Formula & Symmetry & Functional & Scattering efficiency of the strongest Raman line above 50 cm⁻¹ [10⁻⁹ per cm and steradian] & Scattering efficiency of all the Raman lines above 50 cm⁻¹, longitudinal ones aside [10⁻⁹ per cm and steradian] & Share of the strongest Raman line in the spectrum's area [%] & Highest vibration at Γ, without the longitudinal shift [cm⁻¹] \\
\hline
InAsS4 & No. 82 & r2SCAN+rVV10 & 2558.0 & 9114.7 & 28 & 411 \\
LiCd2GaS4 & Pmn21 & r2SCAN & 110.3 & 580.6 & 19 & 370 \\